cleavage of the Si–O bond by aqueous OH⁻ in the Si(OSiH₃)₂F-OSiH₃ cluster model of SiO₂, 3 extra explicit H2O, [etchant] = 1 M, associative pathway by ωB97M-V/SMD//B3LYP-D4 (remark: this method missed its lab check; no saddle was found, so a constrained structure stands in for it) => ΔE‡_el (separated reactants → TS1, Si-O bond formation) -26.1 kJ mol⁻¹